Computed values

Rb4H2O2BrCl in Pm was studied in r2SCAN, where its maximum phonon frequency at Γ (simulation cell) equals 3769 cm-1 and its excess enthalpy over a mechanical mixture of P21/m Rb$_{2}$HOBr and P21/m Rb$_{2}$HOCl equals 2.221 meV atom⁻¹.

YSc5WO12 in P1 was studied in HSE06, where its maximum phonon frequency at Γ (simulation cell) equals 853.5 cm-1 and its excess enthalpy over a mechanical mixture of R$\bar{3}$ Sc$_{6}$WO$_{12}$ and R$\bar{3}$ Y$_{6}$WO$_{12}$ equals 7.222 meV atom⁻¹.

YAgAuIn in I$\bar{4}$m2 was studied in PET-MAD-S 1.6 (machine-learned potential), where its maximum phonon frequency at Γ (simulation cell) equals 162.7 cm-1 and its excess enthalpy over a mechanical mixture of Fm$\bar{3}$m YAg$_{2}$In and Fm$\bar{3}$m YAu$_{2}$In equals -7.683 meV atom⁻¹.

Within HSE06, MnPtF6 in R-3 (+3% uniaxial strain along [11-20]) is found to have a maximum phonon frequency at Γ (simulation cell) of 643.8 cm-1 and a maximum atom-resolved spin moment of 4.433 Bohr magnetons.

TiAsPO6F2 in P3m1 was studied in HSE06+D3, where its maximum phonon frequency at Γ (simulation cell) equals 1132 cm-1.

chalcopyrite lithium indium telluride was studied in PET-OMat-S (machine-learned potential), where its maximum phonon frequency at Γ (simulation cell) equals 293.2 cm-1.

Within MACE-MPA-0+D3(BJ) (machine-learned potential), In$_{5}$As$_{2}$PSO$_{2}$ in Pmm2 is found to have a maximum phonon frequency at Γ (simulation cell) of 463.5 cm-1.

Within LDA, Sc$_{3}$TlIn$_{2}$Te$_{6}$ in C2/m is found to have a maximum phonon frequency at Γ (simulation cell) of 245.3 cm-1.

RbAsH in P$\bar{1}$ was studied in HSE06, where its maximum phonon frequency at Γ (simulation cell) equals 2038 cm-1.

Rb2KNaAu4Se2S2 in Imm2 was studied in PBE0, where its maximum phonon frequency at Γ (simulation cell) equals 329.0 cm-1.

AgTlSnCl$_{3}$F$_{3}$ in P1 was studied in r2SCAN, where its maximum phonon frequency at Γ (simulation cell) equals 517.5 cm-1 and its excess enthalpy over a mechanical mixture of P312 AgTlSnF$_{6}$ and P312 AgTlSnCl$_{6}$ equals -24.74 meV atom⁻¹.

indium antimonate (InSbO$_{4}$) in P2$_{1}$/c was studied in r2SCAN, where its maximum phonon frequency at Γ (simulation cell) equals 770.2 cm-1.

Within HSE06, potassium chromite (KCrO$_{2}$) in Cmcm is found to have a maximum phonon frequency at Γ (simulation cell) of 630.1 cm-1 and a maximum atom-resolved spin moment of 2.638 Bohr magnetons.

LiH$_{3}$S$_{2}$ in C2/m was studied in HSE06+D3, where its maximum phonon frequency at Γ (simulation cell) equals 2695 cm-1.

Within rVV10, ZnCdAt$_{4}$ in P2/m is found to have a maximum phonon frequency at Γ (simulation cell) of 125.0 cm-1 and an excess enthalpy over a mechanical mixture of P$\bar{3}$m1 CdAt$_{2}$ and P$\bar{3}$m1 ZnAt$_{2}$ of 5.847 meV atom⁻¹.

Within HSE06, RbCuZnSe$_{2}$ in Cmme is found to have a maximum phonon frequency at Γ (simulation cell) of 301.5 cm-1.

Cs2NaP in P63/mmc was studied in AM05, where its maximum phonon frequency at Γ (simulation cell) equals 191.1 cm-1.

Within PET-OMAD-S (machine-learned potential), CaCuZn$_{2}$Sn in Fmm2 is found to have a maximum phonon frequency at Γ (simulation cell) of 215.9 cm-1.

Within LDA, Sb$_{4}$O$_{4}$SeS in Pm (remark: doubtful: it relaxed to a cell whose proportions differ from the given one's by over 8%) is found to have a maximum phonon frequency at Γ (simulation cell) of 554.0 cm-1.

Be$_{3}$ZnAt$_{8}$ in C2 was studied in HSE06+D3, where its maximum phonon frequency at Γ (simulation cell) equals 456.0 cm-1 and its excess enthalpy over a mechanical mixture of Ibam BeAt$_{2}$ and Ibam ZnAt$_{2}$ equals 3.948 meV atom⁻¹.

Within SevenNet-0 (machine-learned potential), BeAu$_{2}$GeO$_{4}$ in I$\bar{4}$ is found to have a maximum phonon frequency at Γ (simulation cell) of 773.1 cm-1.

CoTi in P4/mmm (cell parameters taken from CoMn) was studied in r2SCAN, where its maximum phonon frequency at Γ (simulation cell) equals 354.1 cm-1 and its maximum atom-resolved spin moment equals 1.155 Bohr magnetons.

rock-salt germanium telluride was studied in LDA, where its maximum phonon frequency at Γ (simulation cell) equals 95.78 cm-1.

copper carbodiimide (CuCN$_{2}$) in Cmcm was studied in PET-OMat-S (machine-learned potential), where its maximum phonon frequency at Γ (simulation cell) equals 1943 cm-1.

PbS2 in Pnnm was studied in HSE06, where its maximum phonon frequency at Γ (simulation cell) equals 512.5 cm-1.

AlGa$_{3}$SnSb$_{2}$Te in Cm was studied in r2SCAN, where its maximum phonon frequency at Γ (simulation cell) equals 322.7 cm-1 and its excess enthalpy over a mechanical mixture of I$\bar{4}$2m Ga$_{4}$SnSb$_{2}$Te and I$\bar{4}$2m Al$_{4}$SnSb$_{2}$Te equals 0.857 meV atom⁻¹.

yttrium fluorosulfide (YSF) in P$\bar{6}$m2 was studied in r2SCAN, where its maximum phonon frequency at Γ (simulation cell) equals 393.4 cm-1.

CaAuAs in Cmcm was studied in SevenNet-l3i5 (machine-learned potential), where its maximum phonon frequency at Γ (simulation cell) equals 192.7 cm-1.

Mg$_{3}$NiO$_{4}$ in Pm$\bar{3}$m (+3% uniaxial deformation along [110], cell otherwise fixed) was studied in rigid-ion Morse (force field), where its maximum phonon frequency at Γ (simulation cell) equals 675.9 cm-1, its strain energy per atom equals 7.778 meV atom⁻¹ and its applied uniaxial stress (σ > 0 for tension) equals 8.490 GPa.

Mg3HfZr2Ir3In3 in Imm2 was studied in HSE06, where its maximum phonon frequency at Γ (simulation cell) equals 318.2 cm-1 and its excess enthalpy over a mechanical mixture of F$\bar{4}$3m MgZrIrIn and F$\bar{4}$3m MgHfIrIn equals -0.405 meV atom⁻¹.

Pb$_{2}$HfTiSe$_{6}$ in P$\bar{1}$ was studied in r2SCAN, where its maximum phonon frequency at Γ (simulation cell) equals 274.0 cm-1.

Within r2SCAN, ZnTlF$_{3}$ in Pm$\bar{3}$m is found to have a maximum phonon frequency at Γ (simulation cell) of 477.1 cm-1.